DFT results

cubic AlTa₄S₈ (#216), gap: HSE06 by an index that was given by hand (remark: with an index that was given by hand) => mask's best-focus shift between two pitches 5.2 nm, layer thickness d (OD = 3, λ = 193 nm) 53 nm, 193 nm refractive index (RI) of the film 2.10, optical constant k of the film at 193 nm 1.99